Calculated properties

1. MnFe3Ni3Co (Amm2), 1 + 1 superlattice: DFT-LDA DOS within ~0.4 eV of E_F 1.338 states/eV per atom, spin polarization around the Fermi energy -52.28 %, largest atomic spin magnetic moment 3.020 μB
2. ordered In0.5Ga0.5Se, 2D sheet: hybrid DFT (HSE06) (remark: doubtful) electron affinity χ 4.09 eV
3. ZrMoN2 (P-6m2): DFT (PBEsol) (remark: doubtful: it includes the strain energy of another functional's geometry) formation energy from the elements -1.26 eV/atom
4. monoclinic Cd4S2TeSe (Pm), (2,2) superlattice: PET-MAD-S 1.6 (machine-learned potential) formation energy from the elements -0.72 eV/atom
5. TiSe2 (titanium(IV) selenide), 2D sheet: optB88-vdW formation energy from the elements -1.13 eV/atom
6. rhombohedral HfSn3Se8 (R-3m): DFT (PBEsol) V/N 26.1 Å3/atom
7. Ta2WCo (Fm-3m): MACE-MPA-0 (machine-learned potential) V/N 15.7 Å3/atom
8. Al3Ga3Sb2As4 (Pm), 1 + 1 superlattice: PET-OMAD-S (machine-learned potential) compression modulus 58 GPa
9. Al2VSbO8 (P3m1), 1 + 1 superlattice: MS2 harmonic average of the effective mass of holes over crystal directions 1.984 m₀
10. ZrS2, sheet: HSEsol calculated band-gap energy 1.85 eV
11. tetragonal ordered Zn0.5Cd0.5S (P4/mmm), (1,1) superlattice: DFT (PBE) V/N 18.9 Å3/atom
12. monoclinic Sb4S2TeSeI4 (Pm), (2,2) superlattice: PET-MAD-S 1.6+D3(BJ) (machine-learned potential) V/N 32.0 Å3/atom
13. orthorhombic TiNbTa2Si8 (C222), (1,1) superlattice: PET-OMAD-S (machine-learned potential) compression modulus 163 GPa
14. tetragonal Co4Mn2TiSb (P4/mmm), (1,1) superlattice: PW91 magnetic moment per atom 1.37 μB/atom
15. orthorhombic ordered MnAs0.5P0.5 (Pmc21), (3,3) superlattice: WC calculated band-gap energy 0.00 eV
16. monoclinic TiMoSSe2Te (Pm), (2,2) superlattice: DFT-LDA DOS within ~0.4 eV of E_F 0.384 states/eV per atom
17. MoTe2 (molybdenum(IV) telluride), 2D sheet, 2L, θ = 180°, Te atop Te: DFT-LDA ionization potential (IP) 5.09 eV
18. BiSbSe2Te, 2D sheet, bilayer, 0° twist, Se atop Se: r2SCAN+D3(BJ) unit-cell edge length a 4.153 Å, average nearest-neighbour interatomic distance 2.896 Å, thickness between the outermost atoms 18.10 Å, vertical separation of the two layer centers 10.88 Å
19. monoclinic Al3Ga3P4As2 (Cm), (2,2) superlattice: MS2 electron effective mass m* 0.35 m₀
20. hexagonal ordered NiSe0.5S0.5 (P-6m2), (1,1) superlattice: PET-OMat-S (machine-learned potential) compression modulus 119 GPa
21. tetragonal Cs2Sn2IBrCl4 (P4/mmm), (2,2) superlattice: PET-MAD-S 1.6 (machine-learned potential) V/N 37.8 Å3/atom
22. TaS2 (tantalum(IV) sulfide), 2D sheet: MS2 DOS within ~0.2 eV of E_F 0.742 states/eV per atom
23. BiSbSeTe2, 2D sheet, two monolayers stacked with a 180° twist, tellurium above antimony: PBE+D3(BJ) (remark: doubtful) ionization potential (IP) 4.86 eV
24. InGaSeTe, 2D sheet, two stacked monolayers, same orientation, selenium over hollow sites: DFT-LDA (remark: doubtful: the gap is so narrow that the bands may be crossed or inverted) calculated band-gap energy 0.06 eV
25. orthorhombic MnFeW2Si4 (Pmm2), (1,1) superlattice: RPBE (remark: doubtful: it includes the strain energy of another functional's geometry) formation energy from the elements -0.03 eV/atom
26. WSSe, 2D sheet, two monolayers in the same orientation, sulfur above tungsten: DFT-LDA (remark: doubtful) ionization potential (IP) 4.63 eV
27. MoWS3Se (P3m1), 1 + 1 superlattice: PET-OMat-S+D3(BJ) (machine-learned potential) V/N 18.1 Å3/atom
28. CuAu-ordered GaSb0.5As0.5, (1,1) superlattice: DFT (PBEsol) (remark: doubtful: the k-mesh, or the interpolation on it, may be too coarse) Voigt–Reuss–Hill shear modulus 31.70 GPa, E_Hill 80.30 GPa, Poisson's ratio (Hill) 0.267, H_V (empirical estimate) 4.787 GPa, isotropic aggregate V_P 4.313 km s⁻¹, aggregate shear-wave velocity V_S 2.433 km s⁻¹
29. monoclinic K2CdPbPSb (Pc), (2,2) superlattice: DFT (PBE) V/N 36.1 Å3/atom
30. WS2 (tungsten disulphide), 2D sheet: hybrid DFT (HSE06) calculated band-gap energy 2.39 eV
31. trigonal Cd3HgSe2Te2 (P3m1): PET-MAD-S 1.6 (machine-learned potential) formation energy from the elements -0.55 eV/atom
32. hexagonal CsVBr3 (P63/mmc): DFT (r2SCAN) (remark: not the ground state) largest atomic spin magnetic moment 2.576 μB; vs experiment: ordered moment 1.8 μB (CsNiCl3 type, for V, extrapolated to 0 K, neutron diffraction)